Relaxed structures from a DFT study of Na on Cd's site at the Cd core of the Frank partial of interstitial type in CdTe (F-43m)

They can include metastable forms and reference structures, such as a clean host or a free molecule. Learned potentials proposed many of the starting structures, and made any amorphous part.

The defect in the dipole's cell (Cd311NaTe312, net moment 1 μB), relaxed in r2SCAN:
624
Lattice="24.1519 -24.6526 0.0031 23.9229 24.6526 -0.1369 0 0 18.5481" pbc="T T T"
Te 33.361 -8.497 -0.052
Cd 28.059 -7.105 -0.051
Te 25.305 3.313 -0.051
Cd 28.023 4.243 -0.064
Te 19.864 7.133 -0.06
Te 28.033 7.1 -0.085
Cd 22.587 8.01 -0.075
Cd 30.696 8.141 -0.11
Te 22.676 10.861 -0.092
Cd 17.407 12.193 -0.072
Te 27.922 -15.614 -0.034
Cd 30.613 -14.761 -0.03
Te 14.692 -12.541 0.003
Te 30.626 -11.948 -0.034
Cd 33.396 -11.34 -0.038
Cd 25.306 -10.848 -0.04
Te 17.365 -8.419 -0.014
Cd 12.057 -8.159 0.014
Te 25.351 -8.009 -0.039
Cd 36.152 -7.973 0.003
Cd 19.942 -7.17 -0.028
Te 12.228 -5.333 0.042
Te 36.083 -5.151 -0.022
Cd 6.768 -5.103 0.004
Cd 38.847 -4.858 -0.042
Te 19.971 -4.308 -0.025
Te 28.114 -4.252 -0.033
Cd 22.648 -3.312 -0.031
Te 6.708 -2.284 -0.009
Te 30.856 -0.552 -0.013
Te 22.62 -0.453 -0.035
Cd 17.06 0.308 -0.034
Cd 25.34 0.458 -0.028
Te 17.017 3.319 0.019
Te 33.446 3.488 -0.037
Cd 19.744 4.25 -0.034
Te 11.853 8.548 0.024
Cd 14.693 8.763 -0.028
Te 14.636 11.626 -0.044
Cd 11.819 5.792 0.294
Cd 36.917 -0.131 0.374
Te 8.076 1.553 2
Te 43.133 -2.37 2.135
Cd 40.514 -1.432 2.08
Cd 13.672 -1.035 2.089
Cd 45.46 2.387 2.099
Cd 34.561 8.699 2.136
Cd 24.102 23.227 2.141
Te 40.274 -5.814 2.217
Cd 43.027 -5.182 2.187
Te 16.01 -4.685 2.233
Cd 8.058 -1.244 2.218
Te 40.489 1.366 2.163
Cd 5.377 2.396 2.17
Te 12.857 4.102 2.234
Te 37.372 4.514 2.192
Cd 39.96 5.73 2.156
Te 23.956 7.077 2.247
Te 32.075 7.258 2.226
Cd 26.657 8.023 2.235
Te 26.725 10.873 2.213
Te 18.643 11.074 2.244
Te 34.686 11.544 2.17
Cd 21.371 11.862 2.228
Cd 29.385 11.91 2.199
Te 21.411 14.699 2.203
Te 29.454 14.762 2.185
Cd 24.099 15.603 2.192
Cd 16.094 16.018 2.227
Cd 32.041 15.971 2.183
Te 24.103 18.437 2.165
Cd 26.753 19.421 2.17
Te 24.178 -23.255 2.253
Te 21.369 -19.45 2.273
Te 29.199 -19.446 2.264
Cd 23.996 -18.426 2.276
Te 16.007 -16.099 2.306
Te 31.92 -15.75 2.278
Te 23.951 -15.601 2.281
Cd 18.599 -14.916 2.29
Cd 26.61 -14.636 2.278
Te 34.685 -12.355 2.308
Te 18.658 -12.081 2.296
Te 26.629 -11.808 2.283
Cd 13.291 -11.75 2.316
Cd 21.27 -10.932 2.285
Cd 29.332 -10.937 2.282
Te 37.449 -9.089 2.304
Te 21.322 -8.084 2.286
Te 29.36 -8.104 2.28
Cd 15.95 -7.543 2.271
Cd 32.119 -7.388 2.261
Cd 23.995 -7.083 2.282
Te 8.227 -5.853 2.3
Te 32.135 -4.519 2.278
Te 24.041 -4.231 2.282
Cd 34.958 -4.04 2.304
Cd 18.567 -3.403 2.293
Cd 26.751 -3.315 2.285
Te 2.821 -2.396 2.306
Te 34.778 -1.008 2.346
Te 18.508 -0.517 2.293
Te 26.761 -0.457 2.287
Cd 21.21 0.467 2.28
Cd 29.485 0.453 2.298
Te 21.162 3.329 2.283
Te 29.412 3.317 2.273
Cd 23.898 4.225 2.27
Cd 32.066 4.379 2.299
Cd 15.645 4.58 2.262
Cd 7.693 6.097 2.27
Te 15.84 7.495 2.276
Cd 18.59 8.216 2.259
Cd 13.346 12.71 2.281
Te 13.431 -8.912 2.35
Cd 10.805 -4.599 2.356
Te 10.874 -1.761 2.447
Cd 10.535 9.476 2.372
Cd 37.711 1.755 2.521
Cd 36.817 -0.355 4.331
Te 39.052 -2.091 4.41
Cd 11.776 5.467 4.442
Cd 25.498 -22.24 4.519
Cd 38.917 -4.897 4.528
Cd 44.388 -1.427 4.467
Te 3.997 1.443 4.464
Te 44.33 1.381 4.469
Cd 8.964 2.359 4.532
Te 41.388 5.038 4.477
Cd 35.879 5.157 4.516
Te 35.943 7.986 4.484
Cd 30.694 8.153 4.549
Cd 38.497 9.292 4.477
Te 22.68 10.861 4.544
Te 30.752 11.018 4.524
Cd 25.369 11.802 4.531
Cd 33.297 12.334 4.496
Te 25.428 14.646 4.509
Te 17.38 14.986 4.549
Cd 20.124 15.684 4.529
Cd 28.086 15.652 4.501
Te 20.148 18.505 4.512
Te 28.108 18.491 4.477
Cd 22.826 19.406 4.497
Te 22.863 22.236 4.47
Te 25.293 -19.415 4.584
Cd 20.07 -18.531 4.604
Cd 27.931 -18.441 4.581
Te 20 -15.72 4.61
Te 27.918 -15.621 4.589
Cd 30.604 -14.763 4.578
Cd 22.631 -14.658 4.604
Te 14.7 -12.526 4.625
Te 30.628 -11.945 4.6
Te 22.635 -11.826 4.608
Cd 33.392 -11.318 4.627
Cd 17.257 -11.234 4.602
Cd 25.306 -10.848 4.605
Te 9.506 -9.476 4.641
Te 33.36 -8.476 4.605
Te 17.348 -8.388 4.589
Te 25.351 -8.008 4.606
Cd 36.149 -7.995 4.617
Cd 19.941 -7.18 4.602
Cd 28.058 -7.109 4.604
Cd 6.797 -5.067 4.594
Te 19.982 -4.319 4.593
Te 28.116 -4.255 4.609
Cd 14.695 -3.936 4.624
Cd 30.868 -3.459 4.601
Cd 22.655 -3.31 4.595
Te 6.826 -2.238 4.561
Cd 4.139 -1.375 4.593
Te 30.85 -0.551 4.631
Te 22.634 -0.453 4.59
Cd 17.106 0.402 4.62
Cd 25.354 0.459 4.602
Cd 41.682 2.24 4.563
Te 25.302 3.313 4.594
Te 16.968 3.356 4.581
Te 33.555 3.376 4.555
Cd 19.722 4.248 4.592
Cd 28.014 4.243 4.593
Te 8.968 5.163 4.594
Te 19.861 7.13 4.579
Te 28.034 7.1 4.556
Cd 22.585 8.008 4.567
Te 11.836 8.31 4.625
Cd 14.646 8.72 4.581
Te 14.607 11.58 4.598
Cd 17.382 12.153 4.563
Cd 12.033 -8.116 4.669
Te 12.14 -5.281 4.745
Te 36.103 -5.112 4.681
Te 14.583 -1.078 4.678
Cd 33.51 0.447 4.65
Te 11.707 1.759 4.934
Cd 11.546 -1.099 5.075
Cd 37.791 1.968 5.517
Cd 42.991 -5.17 6.823
Te 43.096 -2.358 6.779
Cd 40.471 -1.417 6.754
Te 7.66 1.397 6.793
Te 40.273 1.371 6.817
Cd 45.607 2.392 6.762
Te 37.375 4.441 6.795
Cd 39.911 5.756 6.759
Te 32.089 7.198 6.848
Cd 34.536 8.708 6.819
Te 34.681 11.547 6.821
Cd 29.378 11.918 6.84
Te 21.422 14.687 6.844
Te 29.442 14.767 6.826
Cd 24.109 15.599 6.83
Cd 32.026 15.979 6.815
Te 24.136 18.432 6.808
Cd 26.787 19.423 6.799
Cd 24.152 23.239 6.767
Te 24.314 -23.242 6.882
Te 21.402 -19.452 6.914
Te 29.194 -19.402 6.914
Cd 24.021 -18.421 6.905
Te 15.995 -16.079 6.934
Te 31.901 -15.714 6.909
Te 23.973 -15.596 6.916
Cd 18.592 -14.903 6.923
Cd 26.634 -14.633 6.915
Te 34.691 -12.406 6.923
Te 18.644 -12.067 6.924
Cd 13.297 -11.771 6.947
Te 26.646 -11.802 6.92
Cd 21.26 -10.93 6.926
Cd 29.349 -10.923 6.922
Te 37.44 -9.087 6.925
Te 21.311 -8.081 6.925
Te 29.394 -8.083 6.923
Cd 15.98 -7.605 6.937
Cd 32.151 -7.335 6.932
Cd 23.982 -7.079 6.921
Te 8.163 -5.844 6.945
Te 40.242 -5.821 6.856
Te 16.096 -4.753 6.924
Te 32.192 -4.456 6.932
Te 24.029 -4.228 6.921
Cd 18.614 -3.387 6.912
Cd 26.74 -3.317 6.926
Te 2.871 -2.392 6.902
Cd 8.07 -1.413 6.949
Te 35.091 -0.777 6.916
Te 18.553 -0.509 6.915
Te 26.752 -0.46 6.928
Cd 21.243 0.473 6.91
Cd 5.051 2.441 6.869
Te 21.151 3.335 6.913
Te 29.437 3.306 6.9
Cd 23.886 4.228 6.908
Cd 32.13 4.295 6.877
Cd 7.704 6.147 6.9
Te 23.955 7.08 6.887
Te 15.814 7.476 6.913
Cd 26.655 8.025 6.873
Cd 18.584 8.203 6.898
Cd 10.536 9.405 6.916
Te 26.721 10.875 6.853
Te 18.641 11.057 6.879
Cd 21.371 11.849 6.864
Cd 13.34 12.707 6.917
Cd 16.091 16.012 6.868
Te 13.444 -8.936 6.964
Cd 34.973 -3.762 6.961
Cd 29.475 0.44 6.956
Cd 15.905 4.529 6.973
Cd 10.694 -4.523 7.078
Te 12.975 4.713 7.099
Te 10.746 -1.752 7.592
Te 12.004 2.132 7.643
Te 14.54 -0.914 8.816
Cd 9.206 2.519 8.797
Te 44.301 1.391 9.041
Te 38.995 -2.046 9.054
Cd 44.4 -1.42 9.09
Cd 37.011 0.08 9.119
Cd 41.66 2.324 9.093
Te 41.384 5.103 9.074
Te 35.971 7.886 9.092
Cd 38.487 9.274 9.122
Te 30.755 11.005 9.15
Cd 33.286 12.349 9.137
Cd 28.073 15.643 9.147
Te 20.161 18.518 9.126
Te 28.076 18.478 9.137
Cd 22.837 19.422 9.118
Te 22.883 22.252 9.085
Te 25.282 -19.405 9.235
Cd 20.085 -18.516 9.229
Cd 27.919 -18.433 9.236
Te 20.006 -15.705 9.237
Te 27.922 -15.616 9.24
Cd 30.614 -14.763 9.245
Cd 22.638 -14.656 9.233
Te 30.63 -11.947 9.242
Te 22.64 -11.824 9.239
Cd 33.403 -11.353 9.246
Cd 25.309 -10.846 9.236
Te 33.361 -8.502 9.244
Te 25.35 -8.006 9.236
Cd 36.142 -7.976 9.235
Cd 19.944 -7.167 9.246
Cd 28.057 -7.106 9.239
Te 36.093 -5.097 9.234
Cd 38.916 -4.848 9.18
Te 19.973 -4.305 9.248
Te 28.121 -4.253 9.238
Cd 14.671 -3.757 9.153
Cd 22.65 -3.308 9.243
Te 30.911 -0.541 9.248
Te 22.631 -0.45 9.24
Cd 17.059 0.306 9.242
Te 3.93 1.427 9.23
Te 25.306 3.313 9.222
Te 33.542 3.33 9.2
Cd 19.74 4.25 9.244
Cd 28.025 4.236 9.216
Cd 35.877 5.01 9.158
Te 9.046 5.258 9.21
Te 19.86 7.133 9.22
Te 28.034 7.094 9.187
Cd 22.582 8.011 9.205
Cd 30.699 8.133 9.158
Cd 14.692 8.751 9.245
Te 22.673 10.862 9.19
Te 14.643 11.614 9.224
Cd 25.363 11.797 9.173
Cd 17.418 12.168 9.203
Te 25.417 14.64 9.157
Te 17.402 14.995 9.178
Cd 20.142 15.7 9.161
Cd 25.451 -22.228 9.258
Te 14.69 -12.535 9.27
Cd 17.255 -11.262 9.253
Te 9.504 -9.468 9.268
Te 17.366 -8.415 9.258
Cd 12.057 -8.161 9.288
Te 12.226 -5.334 9.316
Cd 6.768 -5.103 9.283
Cd 30.87 -3.44 9.262
Te 6.708 -2.284 9.269
Cd 4.045 -1.392 9.261
Cd 33.634 0.385 9.346
Cd 25.356 0.458 9.254
Te 17.014 3.317 9.296
Te 11.851 8.547 9.299
Cd 11.816 5.79 9.567
Cd 37.745 1.961 10.921
Cd 40.499 -1.398 11.344
Te 8.074 1.553 11.277
Te 40.287 -5.839 11.449
Te 43.123 -2.356 11.407
Cd 13.672 -1.037 11.363
Te 40.496 1.401 11.444
Cd 45.456 2.38 11.407
Cd 40.015 5.795 11.426
Cd 34.569 8.687 11.406
Te 34.691 11.535 11.441
Cd 24.101 23.227 11.435
Te 24.178 -23.255 11.541
Te 29.195 -19.448 11.539
Te 37.445 -9.095 11.53
Cd 15.951 -7.543 11.545
Cd 43.028 -5.164 11.451
Te 16.011 -4.685 11.505
Cd 8.058 -1.244 11.495
Cd 5.373 2.394 11.45
Te 29.435 3.299 11.528
Te 12.855 4.102 11.507
Cd 23.9 4.224 11.544
Cd 32.107 4.331 11.493
Cd 15.644 4.58 11.538
Te 37.411 4.649 11.483
Cd 7.689 6.095 11.544
Te 23.957 7.077 11.522
Te 32.093 7.222 11.469
Cd 26.659 8.021 11.507
Cd 18.588 8.217 11.54
Te 26.726 10.872 11.488
Te 18.641 11.074 11.533
Cd 21.368 11.864 11.51
Cd 29.386 11.909 11.468
Cd 13.343 12.705 11.538
Te 21.409 14.701 11.492
Te 29.455 14.761 11.459
Cd 24.097 15.606 11.475
Cd 16.093 15.998 11.495
Cd 32.044 15.967 11.46
Te 24.101 18.439 11.455
Cd 26.751 19.423 11.453
Te 21.371 -19.454 11.558
Cd 23.996 -18.431 11.555
Te 16.021 -16.046 11.575
Te 31.917 -15.753 11.554
Te 23.951 -15.605 11.558
Cd 18.62 -14.89 11.564
Cd 26.609 -14.641 11.553
Te 34.682 -12.359 11.593
Te 18.663 -12.06 11.569
Cd 13.293 -11.752 11.59
Te 26.623 -11.814 11.558
Cd 21.278 -10.921 11.56
Cd 29.326 -10.949 11.561
Te 13.432 -8.913 11.623
Te 21.325 -8.075 11.56
Te 29.346 -8.118 11.562
Cd 32.103 -7.408 11.575
Cd 23.998 -7.078 11.561
Te 8.227 -5.856 11.577
Cd 10.805 -4.601 11.632
Te 32.104 -4.545 11.582
Te 24.043 -4.227 11.554
Cd 34.918 -4.056 11.638
Cd 18.568 -3.402 11.567
Cd 26.753 -3.311 11.56
Te 2.82 -2.395 11.589
Te 18.51 -0.516 11.567
Te 26.791 -0.455 11.558
Cd 29.536 0.427 11.591
Cd 21.213 0.467 11.552
Te 21.163 3.329 11.558
Te 15.838 7.495 11.553
Cd 10.532 9.472 11.649
Te 10.873 -1.763 11.723
Te 34.681 -1.047 11.682
Cd 37.052 -0.05 12.957
Te 38.985 -2.089 13.623
Cd 38.885 -4.909 13.721
Te 3.992 1.443 13.745
Cd 11.777 5.469 13.715
Cd 25.491 -22.242 13.809
Cd 36.153 -7.991 13.844
Te 6.825 -2.239 13.837
Cd 44.35 -1.42 13.757
Te 44.279 1.389 13.758
Cd 8.969 2.36 13.805
Te 33.524 3.414 13.808
Cd 28.031 4.235 13.845
Cd 35.85 5.133 13.812
Te 41.391 5.067 13.761
Te 28.045 7.095 13.819
Cd 22.586 8.009 13.842
Te 35.947 7.974 13.758
Cd 30.709 8.143 13.789
Cd 38.493 9.29 13.754
Te 22.68 10.861 13.823
Te 30.76 11.01 13.785
Cd 25.37 11.802 13.806
Cd 17.372 12.172 13.845
Cd 33.308 12.322 13.771
Te 25.428 14.646 13.788
Te 17.361 15.005 13.84
Cd 28.086 15.65 13.776
Cd 20.104 15.701 13.806
Te 20.124 18.523 13.793
Te 28.108 18.489 13.756
Cd 22.805 19.414 13.777
Te 22.832 22.244 13.752
Te 25.291 -19.417 13.864
Cd 20.076 -18.524 13.89
Cd 27.928 -18.444 13.859
Te 20.004 -15.713 13.887
Te 27.913 -15.625 13.866
Cd 30.599 -14.768 13.855
Cd 22.634 -14.653 13.88
Te 14.699 -12.525 13.902
Te 30.62 -11.953 13.878
Te 22.637 -11.822 13.883
Cd 33.381 -11.315 13.913
Cd 17.255 -11.233 13.879
Cd 25.308 -10.846 13.882
Te 9.511 -9.486 13.915
Te 33.354 -8.483 13.899
Te 17.348 -8.386 13.865
Cd 12.036 -8.121 13.944
Te 25.352 -8.007 13.882
Cd 19.941 -7.179 13.878
Cd 28.061 -7.104 13.895
Te 36.118 -5.177 13.912
Cd 6.796 -5.068 13.87
Te 19.983 -4.317 13.867
Te 28.109 -4.252 13.88
Cd 14.697 -3.938 13.898
Cd 22.656 -3.31 13.869
Cd 4.139 -1.374 13.874
Te 22.64 -0.452 13.86
Te 30.88 -0.543 13.94
Cd 17.107 0.404 13.893
Cd 25.363 0.456 13.865
Cd 41.62 2.265 13.861
Te 25.313 3.311 13.859
Te 16.969 3.358 13.856
Cd 19.724 4.249 13.867
Te 8.968 5.164 13.867
Te 19.862 7.132 13.857
Te 11.837 8.31 13.9
Cd 14.645 8.731 13.855
Te 14.599 11.59 13.868
Te 12.143 -5.285 14.019
Cd 30.869 -3.473 13.96
Te 14.586 -1.08 13.951
Cd 33.571 0.467 13.957
Te 11.712 1.76 14.208
Cd 11.55 -1.098 14.349
Cd 37.458 1.793 14.906
Cd 40.391 -1.355 15.943
Cd 45.571 2.379 16.045
Cd 39.874 5.733 16.032
Cd 24.139 23.239 16.041
Te 40.188 -5.76 16.131
Cd 42.938 -5.154 16.096
Te 43.016 -2.336 16.056
Te 7.666 1.397 16.067
Te 40.139 1.405 16.058
Cd 5.058 2.442 16.143
Cd 32.098 4.352 16.119
Te 37.353 4.392 16.063
Te 32.084 7.242 16.116
Cd 26.665 8.02 16.136
Cd 34.563 8.697 16.105
Te 26.727 10.871 16.123
Te 34.689 11.539 16.101
Cd 21.366 11.857 16.137
Cd 29.387 11.908 16.105
Te 21.412 14.695 16.115
Te 29.448 14.759 16.097
Cd 24.1 15.602 16.104
Cd 32.029 15.976 16.085
Cd 16.05 16.072 16.147
Te 24.125 18.437 16.083
Cd 26.779 19.423 16.073
Te 24.287 -23.241 16.163
Te 21.401 -19.457 16.198
Te 29.197 -19.402 16.189
Cd 24.017 -18.42 16.184
Te 15.983 -16.094 16.21
Te 31.901 -15.716 16.185
Te 23.972 -15.595 16.193
Cd 18.578 -14.912 16.194
Cd 26.633 -14.627 16.191
Te 34.691 -12.408 16.199
Te 18.64 -12.073 16.199
Cd 13.301 -11.774 16.226
Te 26.651 -11.797 16.195
Cd 21.255 -10.934 16.2
Cd 29.353 -10.902 16.195
Te 37.414 -9.08 16.197
Te 13.446 -8.938 16.241
Te 21.308 -8.085 16.2
Te 29.421 -8.068 16.197
Cd 15.981 -7.605 16.213
Cd 32.174 -7.221 16.201
Cd 23.98 -7.083 16.195
Te 8.166 -5.847 16.217
Te 16.098 -4.754 16.199
Te 32.306 -4.386 16.197
Te 24.023 -4.232 16.196
Cd 18.615 -3.387 16.186
Cd 26.737 -3.323 16.197
Na 35.251 -3.278 16.203
Te 2.859 -2.391 16.177
Cd 8.074 -1.413 16.222
Te 18.554 -0.509 16.187
Te 26.736 -0.463 16.202
Cd 29.457 0.439 16.218
Cd 21.245 0.473 16.178
Te 21.158 3.335 16.184
Te 29.426 3.31 16.17
Cd 23.895 4.224 16.175
Cd 15.906 4.536 16.246
Cd 7.707 6.147 16.175
Te 23.963 7.077 16.157
Te 15.813 7.484 16.188
Cd 18.583 8.214 16.173
Cd 10.536 9.407 16.191
Te 18.634 11.069 16.157
Cd 13.34 12.729 16.191
Te 35.267 -0.095 16.341
Cd 10.697 -4.524 16.35
Te 12.977 4.716 16.372
Te 10.749 -1.754 16.866
Te 12.01 2.134 16.917
Te 14.542 -0.913 18.091
Cd 9.211 2.52 18.071
Te 38.98 -2.01 18.341
Cd 44.368 -1.411 18.341
Te 44.232 1.398 18.322
Cd 41.566 2.303 18.292
Cd 14.672 -3.756 18.427
Cd 30.879 -3.492 18.442
Cd 33.436 0.599 18.371
Cd 35.874 4.994 18.389
Te 41.356 5.09 18.351
Te 35.983 7.868 18.395
Cd 38.492 9.27 18.403
Te 30.754 11.011 18.427
Cd 25.367 11.794 18.441
Cd 33.286 12.352 18.408
Te 25.419 14.637 18.423
Te 17.382 15.022 18.445
Cd 28.076 15.638 18.416
Cd 20.126 15.709 18.431
Te 20.138 18.528 18.389
Te 28.078 18.474 18.404
Cd 22.816 19.427 18.389
Te 22.853 22.258 18.353
Cd 25.454 -22.226 18.521
Te 25.285 -19.404 18.509
Cd 20.059 -18.526 18.499
Cd 27.922 -18.43 18.509
Te 19.993 -15.714 18.51
Cd 22.626 -14.662 18.507
Te 22.636 -11.829 18.512
Cd 17.257 -11.266 18.53
Te 9.505 -9.466 18.541
Cd 4.047 -1.391 18.528
Te 3.932 1.428 18.5
Te 9.05 5.259 18.485
